DFT results

Formula & Symmetry & Case & Method & Result \\
\hline
tetragonal SrCa₂Si & P4/mmm & - & DFT-LDA & lowest optical phonon at the zone centre (negative if imaginary) 67.32 cm⁻¹ \\
tetragonal BaMgGeSe₄ & P4/nbm & - & PET-OMAD-S+D3(BJ) (machine-learned potential) & lowest optical phonon at the zone centre (negative if imaginary) 22.93 cm⁻¹ \\
tetragonal In₃SbSe₂ & I4/mmm & +0.8% uniaxial strain along [110] & r²SCAN & lowest optical phonon at the zone centre (negative if imaginary) 11.06 cm⁻¹ \\
IrPd & P-6m2 & - & GGA-PBEsol & lowest optical phonon at the zone centre (negative if imaginary) 116.7 cm⁻¹; resistivity from phonons at 300 K (in the basal plane) 21.59 μΩ cm; resistivity from phonons at 300 K (along c) 17.99 μΩ cm; electron-phonon coupling constant λ 0.629; electrons' mean free path at 300 K 3.045 nm \\
tetragonal RbF₂ & I4/mmm & +3% uniaxial strain along [100] & SevenNet-l3i5 (machine-learned potential) & lowest optical phonon at the zone centre (negative if imaginary) 105.9 cm⁻¹ \\
orthorhombic Sc₂InYN₄ & Cmmm & - & PET-OMAD-S+D3(BJ) (machine-learned potential) & lowest optical phonon at the zone centre (negative if imaginary) 135.7 cm⁻¹; mean lattice thermal conductivity at 300 K 9.505 W/(m K); mean lattice thermal conductivity at 300 K with a single isotope of each element 9.510 W/(m K) \\
tetragonal Ag₂RbPS₄ & I4̄2m & on the lattice of Na2RbPS4 & GGA-PBEsol & lowest optical phonon at the zone centre (negative if imaginary) -25.92 cm⁻¹; mean electronic relative permittivity 5.872; long-wavelength refractive index (mean over directions) 2.423; birefringence (extraordinary less ordinary index) -0.197 \\
rhombohedral In₆NP₄As & R3 & +2% biaxial strain in the (0001) plane, other dimensions held & GGA-PBEsol & lowest optical phonon at the zone centre (negative if imaginary) 52.80 cm⁻¹ \\